DFT results

formula & system & functional & remark & common logarithm of the reaction rate constant over the barrier (s⁻¹) at T = 400 °C & common logarithm of the reaction rate constant over the barrier (s⁻¹) at T = 550 °C & common logarithm of the reaction rate constant over the barrier (s⁻¹) at T = 700 °C \\
\hline
bare AlAs(110) & reaction Mg (adatom) + Al (top layer) → Mg (top layer) + Al (adatom) (an adatom's exchange into the top layer), 1.36 nm² cell & transition-state theory on r²SCAN+rVV10 & not checked against measurements & 2.1 & 4.2 & 5.6 \\